Simulation summary

Within DFT (PBE), the (11-20) facet of TiAs (No. 194) (3.6 Å thick film) (remark: doubtful: it includes the strain energy of another functional's geometry) is found to have an E_surf of 0.9 J m-2.